The (10-13) surface of CuNb2CS2 (P3m1) was studied in DFT-r2SCAN, where its surface energy per unit area equals 1.00 J m-2.

Within DFT-r2SCAN, the (101) surface of Cu4ZrTe4 (I-42m) (remark: may be polar) is found to have a surface energy per unit area of 0.52 J m-2.

Cu2BeSiTe4 (101) (I-4) was studied in r2SCAN+rVV10, where its surface energy per unit area equals 0.58 J m-2.

Within DFT-r2SCAN, ordered Hf0.875Ti0.125SnO4 (001) (Fmmm) is found to have a surface energy per unit area of 1.43 J m-2.